{"formula": "acetylacetone (enol) adsorbed on bare β-Si3N4(10-10)", "case": "coverage 0.76 per nm², reacted: split into C5H7O2 (on Si) and H (on N), 1 O-H bond opened", "xc": "RPBE-D3//r2SCAN+rVV10", "remark": "not checked against measurements; other products may be lower", "reactive adsorption energy relative to the gas-phase molecule (negative = exothermic) [eV]": -5.17}
{"formula": "bulk BP (F-43m) in which Cd substitutes for 3.12% of the B (N_Cd = 1.3×10²¹ cm⁻³)", "case": "periodic charge-neutral doping, pristine r2SCAN lattice constants, SOC not included", "xc": "HSE06 on r2SCAN geometries", "remark": "not checked against measurements; its carriers are neither clearly free nor bound; the valence band edge is ill-defined", "theoretical mean energy of the in-gap dopant band (VBM = 0) [eV]": 0.26, "theoretical lower edge of the in-gap impurity band relative to the VBM [eV]": -0.02, "theoretical upper edge of the in-gap impurity band relative to the VBM [eV]": 0.53, "fractional occupancy f of the in-gap impurity band [%]": 75, "degree of localisation on Cd of the impurity band in the gap [%]": 14, "weight of the in-gap impurity band on the neighbors of Cd [%]": 30}
{"formula": "amorphous InGaZnO4 surface with 6.9 OH groups per nm²", "case": "band of the O-H stretch of OH bonded to Ga and In (2 modes per cell) at the reacting site before the step O-H* + O-AlCl2* → (O)2AlCl* + HCl (earlier: AlCl3 monomer binds at O-H and loses Cl as HCl), cell area 1.2 nm²", "xc": "r2SCAN+rVV10", "remark": "such values missed their lab check in r2SCAN+rVV10; one small patch, and a learned potential made the glass; other bonds also changed, which the equation doesn't show", "mean harmonic wavenumber weighted by IR intensity [cm-1]": 3758, "Morse-estimated fundamental ν01 [cm-1]": 3572, "ω_harm (D in place of H) [cm-1]": 2735}
{"formula": "dimerized Si(100) (2×1) with a monolayer of F, one on each dimer atom", "case": "surface Si atom (bonded to 3 Si, and to N of the adsorbate; 1.4 Å below the adsorbate-free surface's top heavy atom) beside reacted Sn(NMe2)4 (split into C6H18FN3Sn (with F from the slab, with no bond to the surface) and C2H6N (on Si)), adsorbed at an areal density of 0.85/nm²", "xc": "r2SCAN+rVV10", "remark": "other products may be lower", "shortest Si–Si bond length [Å]": 2.37, "length of the longest silicon–silicon bond [Å]": 2.41, "d(Si–N_ads) [Å]": 1.72}
{"formula": "GaN", "sg": "P6_3mc", "case": "Na_Ga at the perfect basal screw dislocation, Burgers vector 1/3⟨11-20⟩, line along ⟨11-20⟩, core structure: shuffle set, in the middle of a six-membered ring, one defect per 12.7 Å of line", "xc": "r²SCAN", "remark": "this method missed its lab check in Si", "Eb to the dislocation (Eb > 0 attractive), EF − E_VBM = 0.16 eV [eV]": 2.03, "Eb to the dislocation (Eb > 0 attractive), EF − E_VBM = 2.15 eV [eV]": 1.57}
{"formula": "a-SiO2 (4.1 F/nm²)", "case": "surface Si atom (bonded to F and 3 O, and to N of the adsorbate; 1.4 Å below the adsorbate-free surface's top heavy atom) beside intact adsorbed 1,2,4-triazole, adsorbed at an areal density of 0.69/nm²", "xc": "r2SCAN ΔSCF on r2SCAN+rVV10 geometries", "remark": "its lab check passed, but had no case like this; one small patch, and a learned potential made the glass; the surface is metastable, as it has a lower form", "binding energy Eb of the silicon 2p3/2 level with respect to the vacuum level of the surface without adsorbates (calibrated to one measured line) [eV]": 109.54, "silicon 2p3/2 core-electron binding energy shift (ΔCEBE) from the same level in the substrate [eV]": 0.03, "Si 2p3/2 CLS in the initial-state approximation, relative to the substrate peak [eV]": 0.07, "final-state component of the Si 2p3/2 CLS (referenced to the substrate line) [eV]": -0.04}
{"formula": "non-crystalline In–Ga–Zn oxide with [In]:[Ga]:[Zn] = 3:1:2", "case": "In atom (with a share of the trapped electrons; neighbours O at 2.23, 2.34, 2.36 and 2.60 Å; nearest metal In at 3.09 Å; 1.5 Å from the defect) at an O vacancy with one H 4.4 Å away (charge -1; as H on metal; the missing O was bonded to 3 In; the metals nearest to the vacant site are In at 1.5 Å, In at 2.2 Å, Ga at 2.5 Å, In at 2.7 Å and In at 3.5 Å)", "xc": "LAK on r2SCAN geometries", "remark": "such values missed their lab check, which had only other elements; a learned potential made the glass; it may ionize in a larger cell; metals trap two of the electrons, and in HSE06 such forms are almost never as stable as charge +1; includes a lasting rearrangement of the glass", "C_Q (e²qQ/h) of ¹¹⁵In [MHz]": -304, "asymmetry ηQ of the quadrupole coupling tensor": 0.56}
{"formula": "interstitial O at the Σ11 (113)[1-10] symmetric tilt grain boundary in fluorite CoSi2", "case": "one solute atom per 0.94 nm²", "xc": "GGA-PBEsol", "remark": "not checked against measurements; it's nearly two separate defects in one place; on the faces it's nearly two separate defects; the fracture surfaces are metastable", "Δ(2γ_int) per solute atom in the Rice-Wang model, solute at its most stable site on either fracture surface (negative = embrittling) [eV]": -1.58}
{"formula": "dimer-reconstructed Si0.5Ge0.5(100) bearing OH on Si and H on Ge in all dimers, in an alternating left-right pattern along the row", "case": "Cl atom (in Cl3Ti; bonded to Ti; accepting an H bond from O; one of 3 alike) of the adsorbed product of the step O-H* + TiCl4 → O-TiCl3* + HCl, adsorbed at an areal density of 0.82/nm²", "xc": "HSE06 ΔSCF on r2SCAN+rVV10 geometries", "remark": "not checked against measurements; one random arrangement of the alloy; the product may have lower forms; less sure, as electrons probably drifted into a level that the hole pulls down", "Cl 2p3/2 binding energy shift relative to Cl bonded to Ti in gas-phase TiCl4 [eV]": -2.07}
{"formula": "bond scission of adsorbed CHCHCHCH that gives CHCHCH* and CH* on the Al-terminated (10-11) surface of Ni2Al3", "xc": "RPBE//rev-vdW-DF2", "forward activation barrier from the adsorbed reactant [eV]": 0.98}
{"formula": "InAlP2", "sg": "P-4m2", "case": "copper interstitial (Cu_i), chemical potentials referenced to the elemental phases", "xc": "r2SCAN with HSE06 band edges", "remark": "a lower state may be missing; not checked against measurements", "defect formation energy at mid-gap [eV]": 1.12, "most stable charge state with the Fermi level at midgap [e]": 1}
{"formula": "water-solvated [ReO3(C4H5O6)(H2O)] complex", "case": "octahedral, singlet, ligand bound by 1 alcohol O and 1 carboxyl O, protonated at alcohol O and carboxyl O ×2; ligand, in any protonation state: L-tartrate", "xc": "ωB97M-V/SMD//B3LYP-D4 with 12 explicit outer waters", "combined IAO charge of all outer-sphere H2O molecules [e]": 0.28}